First-principles data

ordered HgSe0.75S0.25 (space group Amm2) by SG4 (remark: without LO-TO splitting) => highest Γ-point phonon frequency 238 cm^-1
CaHfN2 (space group R-3m) by PET-OMAD-S (machine-learned potential) (remark: without LO-TO splitting) => highest Γ-point phonon frequency 624 cm^-1
N3NbTiZr (space group Imm2) by MACE-MPA-0 (machine-learned potential) (remark: without LO-TO splitting) => highest Γ-point phonon frequency 484 cm^-1
As2C2Ti3W (space group P3m1) by DFT-PBEsol (remark: without LO-TO splitting) => highest Γ-point phonon frequency 656 cm^-1
BaBiBrO2 (space group I4mm), on the lattice of BaBiO2I by DFT-r2SCAN (remark: without LO-TO splitting) => highest Γ-point phonon frequency 402 cm^-1
FeP2PtSr (space group I-4m2) by MACE-MPA-0 (machine-learned potential) (remark: without LO-TO splitting) => highest Γ-point phonon frequency 285 cm^-1
orthorhombic nickel germanide, -1% uniaxial strain along [001] by DFT-r2SCAN (remark: without LO-TO splitting) => highest Γ-point phonon frequency 280 cm^-1
Cd2S2SeSn (space group P3m1) by DFT-r2SCAN (remark: without LO-TO splitting) => highest Γ-point phonon frequency 248 cm^-1